{"compound": "Cl4 Na1 O1 Ta1", "space_group": "C2/m", "method": "r²SCAN+rVV10", "calculated energy gap [eV]": 3.17}
{"compound": "Fe5 Ge1 Ni6", "space_group": "Immm", "system": "(001) face, 15.7 Å film", "method": "DFT-PBEsol", "calculated energy gap [eV]": 0.00}